DFT results

Crystal & Space group & System & experimental value & Theory & Remark & ΔE$_{f}$ [eV atom⁻¹] \\
\hline
Ti$_{5}$Nb$_{4}$ & Fmmm, No. 69 & - & - & PET-MAD-S 1.6 (machine-learned potential) & doubtful: it relaxed to a cell whose proportions differ from the given one's by over 8% & 0.07 \\
ScZr3Ru4 & R-3m & - & - & MACE-MPA-0 (machine-learned potential) & - & -0.67 \\
SrCa$_{2}$Zn$_{3}$ & P4/mmm, No. 123 & - & - & vdW-DF3-opt2 & doubtful: it includes the strain energy of another functional's geometry & -0.27 \\
tetratantalum hafnium pentacarbide & I4/mmm, No. 139 & - & - & r2SCAN & - & -0.82 \\
Na$_{2}$LiMoO$_{3}$F$_{3}$ & R3, No. 146 & - & - & r2SCAN & - & -2.69 \\
tetragonal strontium tin oxide & - & - & - & optB88-vdW & - & -2.45 \\
Zn$_{5}$Cd$_{3}$S$_{8}$ & Cm, No. 8 & - & - & MACE-MPA-0 (machine-learned potential) & - & -0.74 \\
CsPbSe$_{3}$ & P-1, No. 2 & - & - & r2SCAN & - & -0.67 \\
Sr$_{4}$Sn$_{2}$Sb$_{3}$P & Cm, No. 8 & - & - & PET-OMat-S (machine-learned potential) & - & -0.73 \\
chalcopyrite cadmium silicon diarsenide & I-42d, No. 122 & - & formation enthalpy = -74.5 kJ/mol & SevenNet-l3i5 (machine-learned potential) & - & -0.14 \\
FeCoNi$_{5}$Pt & Immm, No. 71 & - & - & rVV10 & doubtful: it includes the strain energy of another functional's geometry & -0.03 \\
Pt$_{2}$B & Pnnm, No. 58 & - & - & r2SCAN & - & -0.29 \\
CuNi$_{3}$O$_{4}$ & Fmmm, No. 69 & - & - & PBEsol & - & -0.82 \\
ZrNb$_{2}$N & P4/nmm, No. 129 & - & - & HSE06 & doubtful: it includes the strain energy of another functional's geometry & -0.90 \\
TiTa$_{4}$Mo$_{5}$ & P4/mmm, No. 123 & - & - & HSE06 & doubtful: it includes the strain energy of another functional's geometry & -0.15 \\
Ti$_{3}$Mn$_{3}$Cr$_{2}$ & R-3m, No. 166 & - & - & optB88-vdW & doubtful: it includes the strain energy of another functional's geometry & -0.17 \\
BaY4In5 & P4/mmm & - & - & r2SCAN & - & -0.60 \\
Ba$_{4}$Mg$_{5}$La & P4/mmm, No. 123 & - & - & r2SCAN & - & -0.05 \\
Hf$_{3}$S$_{3}$Se$_{2}$Te & Cm, No. 8 & - & - & PET-OMAD-S (machine-learned potential) & doubtful: it includes the strain energy of another functional's geometry & -1.23 \\
TiW & Cmme, No. 67 & - & - & PBEsol & - & 0.02 \\
Pd$_{8}$CuAuIn$_{6}$ & I4/mmm, No. 139 & - & - & OFR2 & doubtful: it includes the strain energy of another functional's geometry & -0.44 \\
Sc4SnSe2S & Imma & - & - & PBEsol & - & -1.46 \\
Ba$_{2}$Sr$_{6}$Au & Fm-3m, No. 225 & - & - & HSE06 & doubtful: it includes the strain energy of another functional's geometry & -0.18 \\
Nb$_{4}$GeSe$_{8}$ & C2/m, No. 12 & sheet, layer count 1 & - & PET-OMat-S (machine-learned potential) & doubtful: it includes the strain energy of another functional's geometry & -0.76 \\
PbAt$_{2}$ & P6$_{3}$mc, No. 186 & - & - & SCAN & doubtful: it includes the strain energy of another functional's geometry & -0.78 \\
MgCd$_{4}$S$_{5}$ & I-4, No. 82 & - & - & r2SCAN & - & -0.97 \\
Pt$_{4}$SSe$_{4}$Te$_{3}$ & Pm, No. 6 & sheet, layer count 1 & - & HSE06+D3(BJ) & doubtful: it includes the strain energy of another functional's geometry & -0.31 \\
Sr4InAu3N4 & I4mm & - & - & vdW-DF-C09 & doubtful: it includes the strain energy of another functional's geometry & -0.57 \\
Li$_{2}$PbGeS$_{2}$Se$_{2}$ & P2, No. 3 & - & - & PBEsol & - & -0.78 \\
Cs2HgClBr3 & Immm & - & - & r2SCAN+SOC & doubtful: it includes the strain energy of another functional's geometry & -1.58 \\
MgHf4Zn5 & P4/mmm & - & - & HSE06 & doubtful: it includes the strain energy of another functional's geometry & -0.14 \\
Hf$_{4}$O$_{2}$N$_{3}$ & Cm, No. 8 & - & - & mBEEF & doubtful: it includes the strain energy of another functional's geometry & -2.30 \\